r2SCAN predicts that the (102) surface of Ta2Mo (I4/mmm) has a surface formation energy of 2.95 J/m^2.

r2SCAN gives the (11-20) surface of YAgPb (P-62m) a surface formation energy of 1.03 J/m^2.

r2SCAN gives the (100) surface of TbMn4Si2 (P4_2/mnm) a surface formation energy of 1.82 J/m^2.

r2SCAN predicts that the (041) surface of Cr2SiB2 (Cmmm) (no spin) has a surface formation energy of 2.36 J/m^2.

r2SCAN+rVV10 gives the (0001) surface of Sb4AsTe7 (P-3m1) a surface formation energy of 0.17 J/m^2.

r2SCAN predicts that the (001) surface of YZr2N2 (Immm) has a surface formation energy of 1.68 J/m^2.

r2SCAN+rVV10 gives the (01-12) surface of HfTaFe4 (P-3m1) a surface formation energy of 3.12 J/m^2.

r2SCAN gives the (10-10) surface of Ni3In (P6_3/mmc) a surface formation energy of 1.40 J/m^2.

r2SCAN predicts that the (10-10) surface of Ti6N (P-31m) has a surface formation energy of 1.98 J/m^2.

r2SCAN gives the (041) surface of Hf2NbAl (Cmcm) a surface formation energy of 2.13 J/m^2.

PBEsol gives the (10-14) surface of Na5Ca2 (R-3m) a surface formation energy of 0.32 J/m^2.

PBEsol predicts that the (211) surface of Heusler Ni2MnSb (Fm-3m) (remark: perhaps lowered by a distortion) has a surface formation energy of 1.34 J/m^2.